Calculated properties

Task: estimate the r2SCAN result for a Cl substitutional on Se in ordered YTe0.5Se0.5 in R3m, no. 160 (substituted fraction x = 1/7).
Answer: substitution energy 1.61 eV

Q: What does r2SCAN+SOC give for a Se substitutional on B in B27-titanium monoboride (substituted fraction x = 1/16) (remark: doubtful: it includes the strain energy of another functional's geometry)?
A: The substitution energy is 1.36 eV.

Task: estimate the PBEsol result for a Sn substitutional on In in Cu5In in P-62m, no. 189 (substituted fraction x = 1/6).
Answer: substitution energy -0.01 eV

Q: What does HSE06 give for Pt substituting for Fe in spinel MnFe2O4 in Fd-3m (1 in 8)?
A: The substitution energy is 3.50 eV.

Q: What does MACE-MPA-0 (machine-learned potential) give for a Li substitutional on Cu in spinel copper thiochromite (substituted fraction x = 1/4)?
A: The substitution energy is -1.23 eV.

Task: estimate the HSE06 result for a Ta substitutional on Y in Ir2Mg3Y3Zn in P31m, no. 157 (substituted fraction x = 1/9).
Answer: substitution energy 1.65 eV

Q: What does PBEsol give for a Sb substitutional on Ir in IrLaNSi in P4/nmm, no. 129 (substituted fraction x = 1/8)?
A: The substitution energy is 3.49 eV.

Task: estimate the optB88-vdW result for Ge substituting for Ga in Sr3Ga2P4 in C2/c (1 in 8) (remark: doubtful: it includes the strain energy of another functional's geometry).
Answer: substitution energy 1.28 eV

Q: What does PET-MAD-S 1.6 (machine-learned potential) give for a Zn substitutional on Ga in GaRu4Sc5 in P4/mmm, no. 123 (substituted fraction x = 1/4)?
A: The substitution energy is 0.41 eV.

Task: estimate the r2SCAN+SOC result for a Sc substitutional on Ca in AgCaZn4 in F-43m, no. 216 (substituted fraction x = 1/4) (remark: doubtful).
Answer: substitution energy -0.23 eV

Q: What does r2SCAN give for Ge substituting for Sn (next to 3 Se and 3 Te) in Pb5Sn2Se2Te5 in Cm (1 in 6)?
A: The substitution energy is 0.66 eV.

Q: What does HSE06 give for Zn substituting for Ge (site 1 of 3) in HfCo6Ge4Si2 in P312 (1 in 12) (remark: doubtful: it includes the strain energy of another functional's geometry)?
A: The substitution energy is 1.13 eV.

Task: estimate the HSE06 result for a Mg substitutional on Ag in Ag2Ca5Cd in Fmmm, no. 69 (substituted fraction x = 1/8).
Answer: substitution energy 0.75 eV

Q: What does HSE06 give for a Sn substitutional on Zn in GaIr2Zn2 in P4/mbm, no. 127 (substituted fraction x = 1/12)?
A: The substitution energy is 0.42 eV.

Q: What does r2SCAN give for In substituting for Hg in Cd3HgTe4 in Amm2 (1 in 4) (remark: doubtful)?
A: The substitution energy is -0.04 eV.

Q: What does r2SCAN+rVV10 give for a Hg substitutional on Ga (3-fold site) in iron trigallide in P4_2/mnm, no. 136 (substituted fraction x = 1/24) (remark: doubtful)?
A: The substitution energy is 1.23 eV.